[binary-encounter-Bethe (BEB) theory on Hartree-Fock orbitals with an ωB97M-V threshold] gaseous Al(iBu)2, name: diisobutylaluminium (remark: not checked against measurements): electron-impact ionization rate coefficient (Maxwellian electrons, kT = 2 eV) = 1.3e-15 m³/s, electron-impact ionization rate coefficient (Maxwellian electrons, kT = 3 eV) = 7.1e-15 m³/s, electron-impact ionization rate coefficient (Maxwellian electrons, kT = 5 eV) = 3.8e-14 m³/s, electron-impact ionization rate coefficient (Maxwellian electrons, kT = 10 eV) = 1.8e-13 m³/s
[r2SCAN-D4//ωB97X-D3(BJ)] gaseous GaF, name: gallium monofluoride (remark: not checked against measurements): adiabatic ionization energy = 10.48 eV